monoclinic TlBSe3 in Cc was studied in r²SCAN, of the electrons alone, at long wavelengths, where its optical birefringence equals 0.358 and its refractive index n equals 2.784.